Computed values

* LaNi3Cu2 (space group P6/mmm): DFT (r2SCAN) lattice parameter along the a axis 5.045 angstrom, cell parameter along the c axis 3.931 angstrom, ρ 8.470 g/cc, mean nearest-neighbour distance 2.524 angstrom, avg. distance from Ni to its 8 NNs 2.485 angstrom
* Ga2B2N3Sb (space group R3m, no. 160): DFT (PBEsol) (remark: without LO-TO splitting) highest optical phonon frequency at Γ 1076 cm⁻¹
* Cd2MnI6 (space group P-31m): MS2 magnetic moment per atom 0.56 μ_B/atom
* BaPdAgGa (space group R3m, no. 160): MACE-MPA-0 (machine-learned potential) Voigt–Reuss–Hill shear modulus 16.18 GPa, VRH Young's modulus 42.99 GPa, elastic tensor component C11 79.48 GPa, elastic tensor component C12 46.03 GPa, elastic tensor component C13 19.82 GPa, elastic tensor component C33 58.78 GPa
* Zn6S2TeSe3 (space group P1, no. 1), -0.75% uniaxial strain along [001]: DFT (r2SCAN) (remark: without LO-TO splitting) highest optical phonon frequency at Γ 309 cm⁻¹
* CSi3 (space group P-6m2, no. 187), +2.25% biaxial strain in the (0001) plane, other dimensions held: MEAM (force field) lowest zone-center optical phonon frequency (negative if imaginary) -93.28 cm⁻¹
* KMg4Bi3 (space group R-3m): DFT (LDA) elastic tensor component C44 17.63 GPa, isotropic Poisson ratio (VRH) 0.253, polycrystalline longitudinal elastic wave velocity v_l 3.137 km/s, transverse elastic wave velocity in the polycrystal 1.805 km/s, Debye temperature from elastic constants 190.7 K
* Be8SeO7 (space group P3m1): DFT (LDA) m_h* (harmonic average over directions) 0.758 m_0